With DFT (PBEsol), we obtain for IrCuAl4(100) in #97 (film 12.1 angstroms in thickness) a surface energy per unit area of 1.76 J/m2.